Calculated properties

amorphous InGaZnO4 (cooled at 270 K/ps), O atom (bonded to 1 In, 1 Ga and 2 Zn; 3.89 Å from the defect) at interstitial H (charge +1; as a hydroxyl; nearest metals Zn at 2.3 Å, In at 2.5 Å, Zn at 2.8 Å, In at 2.9 Å and Zn at 3.1 Å) by LAK on r2SCAN geometries (remark: such values missed their lab check; a learned potential made the glass; the sign means little, as η is near 1) → quadrupole coupling C_Q of ¹⁷O -2.07 MHz